With r²SCAN, we obtain for monoclinic Ag4SiSe4 (Cm, monoclinic) an electron density-of-states effective mass of 0.27 m0, an effective density of states in the conduction band at 300 K of 3.6e+18 cm⁻³, an energy separation to the next conduction band of 1.82 eV, a hole effective mass of 1.6 m0, a density of states effective mass of holes of 3.5 m0 and a Nv at 300 K of 1.6e+20 cm⁻³.